DFT results

Ca_Ga at the (0001) extrinsic stacking fault in GaN (P63mc) (net charge -1 e) was studied in DFT-r2SCAN (remark: not checked against measurements), where its dopant segregation energy at the site closest to the fault plane, taken from the side of the polar fault with the lower dopant energy, negative values meaning segregation is favored equals 0.369 eV and its dopant segregation energy at the most favorable site near the fault, taken from the side of the polar fault with the lower dopant energy, negative values meaning segregation is favored equals 0.171 eV.

Within DFT-r2SCAN, aluminum at the coincidence-lattice interface of molybdenum (110) with the (0001) face of β-phase Si3N4 (solute replacing the most open Mo atom, one per 1.05 nm², 15:2 surface-cell coincidence, 19.5° rotation, strain on Si3N4 3.6% and 1.5%) (remark: not checked against measurements; an idealized interface, with no sites tried inside the Si3N4) is found to have an E_seg vs. substitutional solute in bulk Mo (E_seg < 0: segregation favored) of -0.30 eV.

the gas-phase dissociative ionization e⁻ + Ni(OH)(acac) → Ni(OH)⁺ + acac + 2 e⁻ (acac: acetylacetonato) was studied in PBE0-D3(BJ)//ωB97X-D3(BJ) (remark: not checked against measurements), where its thermochemical onset at 0 K equals 12.49 eV.

Within ωB97X-D3(BJ), gaseous In(SiCl3)Cl2⁻ (doublet, anion of: dichloro(trichlorosilyl)indium) is found to have an In–Si distance of 2.608 Å, a center-to-ligand In-Cl separation of 2.423 Å, an angle between two In–Cl bonds of 106 deg and a Cl–In–Si interatomic angle of 106 deg.

The etch step *NbCl2 + *Cl → NbCl3(g) (the Nb is an adatom, and takes Cl from the terrace) on Nb(110) bearing 0.8 terrace Cl per nm² (cell area 1.23 nm²) was studied in transition-state theory on RPBE//r2SCAN+rVV10 (remark: not checked against measurements; a higher saddle may lie on the way; the products lie above the transition state; the saddle may be that of another motion), where its log10(k/s⁻¹) for barrier crossing at 25 °C equals 3.5, its log10(k/s⁻¹) for barrier crossing at 250 °C equals 7.3 and its log10(k/s⁻¹) for barrier crossing at 600 °C equals 9.3.

Within CCSD(T)//ωB97X-D3(BJ), the removal of OH from gaseous BF(OH)2 to leave BF(OH) (remark: not checked against measurements) is found to have a bond cleavage energy at 0 K of 6.35 eV.

A C atom (bonded to H and 2 C; one of 2 alike) of intact adsorbed thiophene on Mo(110)-(2×1) with 0.5 ML of O in threefold hollow sites (adsorbed at an areal density of 0.89/nm²) was studied in r2SCAN ΔSCF on r2SCAN+rVV10 geometries (remark: its lab check passed, but had no case like this), where its Fermi-referenced C 1s XPS binding energy calibrated to a single measured peak equals 284.49 eV.

Within DFT-HSE06, a hafnium-for-silicon substitution (HfSi) in β-Si3N4 (P63/m) (minimum-energy configuration at every charge state) (remark: not checked against measurements) is found to have an algebraically smallest eigenvalue of Pij, the elastic dipole tensor, in the 0 charge state (positive if the crystal expands) of 13.9 eV, an intermediate eigenvalue of the elastic dipole tensor in charge state 0 (positive for lattice expansion) of 21.1 eV and a largest principal value of the elastic dipole tensor in charge state 0 (positive for lattice expansion) of 24.2 eV.

the fluorine-on-oxygen substitutional defect in InGaZnO4 (amorphous) (first shell of the O site before the defect is introduced: Ga at 1.83 Å, Zn at 1.93 and 1.96 Å) was studied in DFT-HSE06 (remark: a learned potential made the glass; not checked against measurements; one site in one model; the ion has left its site, so it's more like an interstitial near a neutral vacancy), where its (+/-) transition level below the conduction band equals -0.75 eV.

A Zn atom (neighbours O at 1.89, 1.93 and 1.97 Å; nearest metal Zn at 2.81 Å; 2.72 Å from the defect) at an O vacancy (charge +2; the missing O was bonded to 1 In and 3 Zn; nearest metals Zn at 2.0 Å, Zn at 2.2 Å, In at 2.4 Å, Zn at 2.7 Å and Zn at 3.3 Å) in amorphous In-Zn oxide (In:Zn = 1:2) was studied in LAK ΔSCF on r2SCAN geometries (remark: not checked against measurements; a learned potential made the glass; includes a lasting rearrangement of the glass; without the cell's charged background, about 0.2 eV higher per unit of positive charge), where its core-electron binding energy shift ΔCEBE of Zn 2p from the Zn mean in the defect-free film equals 0.73 eV.

Within PBEsol + Boltzmann transport with a constant mean free path, CrSi2-type TaGe2 (r2SCAN-relaxed structure) (remark: not checked against measurements) is found to have a transverse Lorentz-force magnetoresistance Δρ/ρ (mean over three axes, B × MFP = 100 T nm) of 1.5 %, a transverse Lorentz-force magnetoresistance Δρ/ρ (mean over three axes, B × MFP = 1000 T nm) of 42 %, a longitudinal orbital MR (three-axis average, field × mean free path = 100 T nm) of 0.67 % and a longitudinal orbital MR (three-axis average, field × mean free path = 1000 T nm) of 17 %.

Within rev-vdW-DF2, Si(CH3)(CHCH2)* → SiCH3* + CH2CH* on Cu(111) (remark: the saddle has no imaginary mode on a rigid slab) is found to have a C-Si bond length in the transition state (breaking bond) of 3.19 Å, a Bader charge on the adsorbate in the transition state (net) of 0.01 e and a ZPE(TS) − ZPE(reactant state) of -0.04 eV.

Within ωB97M-V/SMD//B3LYP-D4 with no outer waters and a literature proton hydration energy, the aqueous half-reaction [Cu(H2PO4)(H2O)5]⁺ + e⁻ ⇌ [Cu(H2PO4)(H2O)3] + 2 H2O (ligand, in any protonation state: phosphate) (remark: this method missed its lab check; the method's mean absolute error on like measurements is 0.49 V) is found to have a standard potential E° vs. SHE of 0.49 V.

The etch step (*Ge)2(*SiH)Ge(OH) + H2O(g) → (*Ge)2Ge(OH)2 + *SiH2 (H2O breaking the Ge-Si dimer bond) on Si0.5Ge0.5(100) (2×1) reconstruction with one H on each atom of the dimers (cell area 1.22 nm²) was studied in transition-state theory on rev-vdW-DF2//r2SCAN+rVV10 (remark: r2SCAN+rVV10 missed its lab check on barriers; one random arrangement of the alloy), where its log10 of the reaction rate per free site (s⁻¹) from the gas at 1 Torr and 25 °C equals -13.0, its log10 of the reaction rate per free site (s⁻¹) from the gas at 1 Torr and 250 °C equals -6.4, its log10 of the reaction rate per free site (s⁻¹) from the gas at 1 Torr and 600 °C equals -2.8, its log10 of the rate constant (s⁻¹) from the adsorbed state at 25 °C equals -9.7, its log10 of the rate constant (s⁻¹) from the adsorbed state at 250 °C equals -0.3 and its log10 of the rate constant (s⁻¹) from the adsorbed state at 600 °C equals 4.6.

Within B2GP-PLYP-D3(BJ)//ωB97X-D3(BJ), gaseous CoI(CO)3 (name: tricarbonyliodocobalt) (remark: not checked against measurements; spin-contaminated; probably a little low, as the bonds to iodine come out too short) is found to have a vertical photodetachment energy of the anion of 2.28 eV.

Within DFT-r2SCAN, Cd-doped wurtzite ZnO with Cd on 25% of cation sites (zero stress, one Zn36Cd12O48 special quasirandom structure (SQS)) (remark: not checked against measurements) is found to have a squared thickness-mode coupling factor k_t² of 10.0 %.

An O atom (bonded to 1 In, 1 Ga and 1 Zn; 3.93 Å from the defect) at interstitial H (charge +1; as a hydroxyl; nearest metals Zn at 2.4 Å, In at 2.6 Å, Zn at 2.6 Å, Ga at 2.7 Å and In at 2.8 Å) in amorphous In-Ga-Zn oxide (In:Ga:Zn = 2:1:1) was studied in HSE06 on r2SCAN geometries (remark: such values missed their lab check; a learned potential made the glass; includes a lasting rearrangement of the glass), where its ¹⁷O QCC (C_Q) equals 6.10 MHz.

Within RPBE, Ag solute at the (11-21)[1-100] symmetrical tilt grain boundary in hcp Ru (areal solute density 1/0.84 nm⁻²) (remark: the same calculation in r2SCAN missed its lab check) is found to have a solute segregation energy to the lowest-energy site from a substitutional site in bulk Ru (negative if bound) of -0.46 eV.

Ru(cyclo[CCHCHCHCH])Cp adsorbed on Al-terminated RuAl(100) was studied in r2SCAN+rVV10//rev-vdW-DF2 (remark: the same calculation in rev-vdW-DF2 missed its lab check), where its E_form (ref. Ru(s), CH4(g), H2(g)) equals 11.68 eV.

In_{i} diffusion in zircon-type HfSiO4 (path: the lowest for long-range travel along one line, charge +3) was studied in DFT-r2SCAN (remark: a rival form or path lies close; not checked against measurements), where its migration volume (positive if pressure raises the barrier) equals -0.3 Å^3, its slope of migration energy vs. tensile biaxial strain in the (001) plane equals -244 meV/% and its strain derivative of the migration barrier for uniaxial stress along [100] (tensile strain positive) equals -116 meV/%.

the gas-phase dissociative ionization e⁻ + MoCp(allyl)(CO) → Mo(allyl)(CO)⁺ + Cp + 2 e⁻ was studied in B2GP-PLYP-D3(BJ)//ωB97X-D3(BJ) (remark: not checked against measurements; a ground state's spin is unsure), where its thermochemical onset at 0 K equals 11.50 eV.

An ordered alloy with C on 1 of 8 N sites in AlN (P63mc) (wurtzite structure, neutral Al8N7C cell of symmetry Cm, in tension along [0001], other stresses relaxed) was studied in DFT-r2SCAN (remark: the cell distorts with no load, and only one orientation of that was followed), where its elastic strain energy per atom under a tensile strain of 1% equals 0.8 meV atom⁻¹, its elastic strain energy per atom under a tensile strain of 2.5% equals 5.2 meV atom⁻¹ and its elastic strain energy per atom under a tensile strain of 3.1% equals 8.1 meV atom⁻¹.

Within scalar-relativistic PBE0, a neutral Mg atom interacting with a neutral W atom in vacuum (lowest state found, E(AB) − E(A) − E(B)) (remark: not checked against measurements; lacks spin-orbit coupling, which matters here) is found to have a potential energy of interaction with the atoms 2.6 Å apart of -0.630 eV.

Within scalar-relativistic r2SCAN, a neutral Ni atom interacting with a neutral Se atom in vacuum (energetically lowest electronic state obtained) is found to have an ε_HOMO(R = 0.25 Å) of -6.87 eV, an ε_HOMO(R = 0.3 Å) of -6.85 eV, an ε_HOMO(R = 0.35 Å) of -4.29 eV, an ε_HOMO(R = 0.4 Å) of -4.01 eV, an ε_HOMO(R = 0.45 Å) of -3.85 eV and an ε_HOMO(R = 0.5 Å) of -3.18 eV.